Calculated properties

1. wurtzite GaN (space group P63mc), P on N's site next to P on N's site, charge +1, spin 1/2, about Cs symmetry, nucleus: Ga with 3 N at 1.92 to 1.93 Å and 1 P at 2.23 Å, 2.23 Å from the atom with the most spin, mean of 2 alike: r2SCAN on HSE06 geometries (remark: this charge is never the stable one; the isotropic part lacks core polarization; in a test radical the isotropic part was over 25% off the all-electron value) isotropic ⁶⁹Ga hyperfine coupling a -29.6 MHz, axial ⁶⁹Ga hyperfine coupling b (A∥ = a + 2b) -1.59 MHz
2. β-Ga₂O₃ (space group C2/m), W dopant on a Ga site (WGa), charge +1, spin 1, on the Ga site with 6 O at a mean 2.00 Å, about C1 symmetry, nucleus: Ga with 6 O at 1.92 to 2.08 Å, 3.1 Å from the atom with the most spin: PBEsol on HSE06 geometries (remark: the isotropic part lacks core polarization) isotropic ⁶⁹Ga hyperfine coupling a 175 MHz, axial ⁶⁹Ga hyperfine coupling b (A∥ = a + 2b) 1.91 MHz